{"compound": "LiFeAs", "space_group": "P4/nmm", "method": "PBEsol", "density of states within about 0.4 eV of the Fermi level [states/eV per atom]": 0.595, "largest spin moment on one atom [μB]": 0.404}
{"compound": "CuZn5O6", "space_group": "P-4m2", "method": "SevenNet-l3i5 (machine-learned potential)", "elastic constant C44 [GPa]": 49.98, "Poisson's ratio (Hill average)": 0.390, "longitudinal speed of sound in a polycrystal [km/s]": 5.596, "transverse speed of sound in a polycrystal [km/s]": 2.376, "elastic Debye temperature [K]": 346.4}